Calculated properties

Calculations on Ca2LaInS4 (Imma) (Imma ordering, 62% unlike pairs) with vdW-DF-C09 (remark: doubtful: it includes the strain energy of another functional's geometry) yield a ΔE vs. P2/m order of 8.310 meV/atom.

Calculations on HfZrTiN3 (P21/m) with LAK (remark: doubtful: it includes the strain energy of another functional's geometry) yield a ΔE vs. P2/m order of -6.554 meV/atom.